DFT results

compound; system; functional; remark; transition level above valence band of 4H-SiC (+4/+3) [eV]; transition level above valence band of 4H-SiC (+4/+2) [eV]; transition level above valence band of 4H-SiC (+3/+2) [eV]
O vacancy with added 2 H near the interface of nitrided SiO2 on the polar faces of 4H-SiC; 0.9 Å into the amorphous SiO2 from interface 1, the Si face, (0001), of 4H-SiC against nitrided SiO2; TASK; "one site in one model; one charge is only metastable; the passivant doesn't stay bonded at the defect; the same calculation in HSE06 missed its lab check"; -0.70; -2.00; -3.30